DFT results

| crystal | symmetry | system | expt. | method | remark | result |
|---|---|---|---|---|---|---|
| ordered MnSe0.5Te0.5 | P-4m2 | - | - | DFT-PBE | not the ground state | density of states within about 0.2 eV of the Fermi energy 0.516 states/eV per atom; ⟨v_F⟩ 2.309 10⁵ m/s; spin polarization near the Fermi level -37.38 %; largest atomic spin magnetic moment 4.158 Bohr magnetons; VRH shear modulus G 13.18 GPa; Hill Young's modulus E_H 36.04 GPa |
| zinc-blende gallium arsenide | - | -3% equibiaxial strain in (001), other strain components zero | unstrained GaAs (zinc blende, F-43m): electron mass 0.067 m_e (0 K) | DFT (LDA) | - | electron effective mass 0.05 mₑ |